First-principles data

Formula, Space group, Case, Method, Result, measured
Ag2Al2Te3S, C2, -, r2SCAN+rVV10, formation energy from the elements -0.5 eV/atom, -
NiSi, "I4/mmm, #139", -, r²SCAN, net spin moment 0.0 μB per atom, -
tetragonal TlInTe2, "I4/mcm, #140", hydrogen in an interstitial position, "the study of a defect (r2SCAN, against HSE06's band edges)", "formation energy of the defect with the Fermi level at mid-gap, under growth conditions that favour it 1.56 eV", -
Mn3O4, I41/amd, -, r2SCAN+U, mass density 4.80 g/cm^3; E_hull (compound itself excluded from the hull) -57 meV per atom, "density 4856 kg/m³ (tetragonal, 293 K)"
MoReSi4, "P4/mmm, #123", (101) slab, r²SCAN, specific surface energy 1.2 J m⁻², -
Zn2(NH2)F3, "P21/m, #11", -, r²SCAN, G 16 GPa; tensile modulus 43 GPa, -
Pr5Pt2Bi, "I4/mcm, #140", -, GGA-PBEsol, formation energy from the elements -0.8 eV/atom, -
HfGe4O10, "C2/m, #12", -, r²SCAN, donor level depth E_C − E_D (hydrogenic model) 36.4 meV; effective donor Bohr radius a_D 14.0 Å; static relative permittivity ε_r screening a point charge 14.1, -
kappa-Al2O3, -, -, r²SCAN, mass density 3.77 g/cm^3; E_hull (compound itself excluded from the hull) 25 meV per atom; E_coh per atom 6.42 eV/atom, "density 3.72 g/cm³ (κ); Al2O3 (rhombohedral, R-3c): cohesive energy 6.38 eV per atom (atomization enthalpy at 298 K, thermochemical cycle)"
Hf3Mo6C8, "P-31m, #162", -, r²SCAN, formation energy from the elements -0.4 eV/atom, -
Na3CuNb2Sb2O12, P-1, (001) surface, r²SCAN, E_ads(Cl) with this run's functional 0.10 eV, -
TiS2, "R-3m, #166", -, QSGW with the vertex, fundamental gap from vertex-corrected quasiparticle self-consistent GW 0.30 eV; E_g^dir (QSGW + vertex) 0.83 eV, "TiS2 (CdI2 type, P-3m1): band gap 0.3 eV (single crystal)"
Gd2Si2O7, Pnma, -, r2SCAN+rVV10, degree of elongation of the equilibrium particle shape 1.24; degree of flatness of the equilibrium particle shape 1.01; dominant facet family's share of the equilibrium crystal shape (ECS) area 47 %; weighted surface energy of the Wulff shape 1.30 J m⁻²; 5 nm particle formation energy -3.348 eV/atom; degree of sphericity of the equilibrium crystal habit 0.90, -
Ta14HgTe2Se2, "P-4m2, #115", -, r2SCAN+rVV10, formation energy from the elements -0.2 eV/atom, -
KCuZnTiS4, "Ama2, #40", -, r²SCAN, bulk modulus K 23 GPa, -
MgCd2BeS4, "C2221, #20", -, HSE, calculated direct gap E_g^dir 3.34 eV; calculated fundamental gap including spin–orbit effects 3.33 eV; mass density 3.58 g/cm^3; E_hull (compound itself excluded from the hull) 68 meV per atom, -
calcium-ferrite-type CaGa2O4, "Pnma, #62", -, r²SCAN, mass density 5.61 g/cm^3; E_hull (compound itself excluded from the hull) 0 meV per atom; E_coh per atom 5.16 eV/atom, -
CaBAsO5, "C2/c, #15", -, r²SCAN, net spin moment 0.0 μB per atom, -
zincblende InBi, -, (110) slab, r2SCAN+rVV10, workfunction 4.3 eV, -
InRe3N6, "P6322, #182", -, r²SCAN, mass density 10.63 g/cm^3, -
Gd2Cr3O12, "C2/c, #15", -, r²SCAN, bulk modulus K 76 GPa, -
NaLuW2O8, "I-4, #82", -, r²SCAN, r2SCAN electronic dielectric constant 3.87, -
KGaP2, "P212121, #19", -, HSE, calculated direct gap E_g^dir 2.57 eV; calculated fundamental gap including spin–orbit effects 2.31 eV; mass density 2.81 g/cm^3; E_hull (compound itself excluded from the hull) -10 meV per atom, -
P15S2, "Pc, #7", -, "the single-layer tool (HSE06, on r2SCAN+rVV10's structure)", free-standing single-layer band gap calculated with the HSE06 hybrid functional 1.83 eV, -
VMoO5, "P4/n, #85", "neutral molybdenum vacancy, at the Mo-rich extreme", r2SCAN+rVV10, defect formation enthalpy ΔH_f 7.3 eV, -
LaCdAsSe, "P3m1, #156", (01-13) slab, r2SCAN+rVV10, specific surface energy 0.6 J m⁻², -
RbScF4, "Cmcm, #63", -, r²SCAN, bulk modulus K 33 GPa, -
RbNaLiTlF6, C2/c, -, "derived from HSE06, and from the study of self-trapping (r2SCAN, with the carrier's self-interaction removed), with any spin-orbit correction", "calculated bandgap with any SOC correction, minus the depth of the electron polaron level 2.12 eV", -
Pd2InAl, "P4/mmm, #123", -, r²SCAN, bulk modulus K 147 GPa, -
NbCu2Au15In2, "C2/m, #12", (32-1) slab, RPBE, H adsorption energy (RPBE) 0.02 eV, -
Y2ScIrO6, P21/c, Ca on Y's site, "the study of a defect (r2SCAN, along one configuration coordinate)", RT width of the acceptor PL band 0.56 eV; Huang-Rhys factor of the defect 8.7, -
Na2BaCuGaSi3, "Pmn21, #31", -, HSE, calculated direct gap E_g^dir 0.71 eV; calculated fundamental gap including spin–orbit effects 0.60 eV, -